The (11$\bar{2}$0) surface plane of Mo$_3$Ru$_5$ (space group P$\bar{6}$m2) (6.8 Å film) was studied in PBEsol, where its density of states within about 0.2 eV of the Fermi level equals 1.200 states/eV per atom.

Within PBEsol, a neutral Br vacancy (site 1 of 2) in Na2YTlBr6 (space group R3) (40-atom cell) is found to have a net spin moment of the cell of 1 μB and a largest spin moment on one atom of 0.135 μB.